DFT results

DFT (r2SCAN) gives CdRh2O4 (space group Fd-3m) a volume of 12.2 Å³/atom.